First-principles data

InAlO3 [R3c] was studied in GGA-PBEsol, where its Debye temperature ΘD from the average sound velocity equals 618.2 K.
Within PET-OMAD-S (machine-learned potential), monoclinic In2ScYN4 [Pm] (+3% (001) biaxial strain, out-of-plane dimension fixed) is found to have a strain energy Es of 28.42 meV per atom and a ⟨σ∥⟩ (tension positive) of 11.33 GPa.
Within PET-MAD-S 1.6 (machine-learned potential), tetragonal TiZrBa2O6 [P4/mmm] (+2% isotropic strain within the (110) plane) is found to have an atomic volume of 14.2 Å³ per atom.
monoclinic Mg6O5S [P2/m] (ε = -2.25% along [010], all other strain components zero) was studied in GGA-PBEsol (remark: doubtful), where its hole effective mass mh* harmonically averaged over directions equals 0.522 m₀.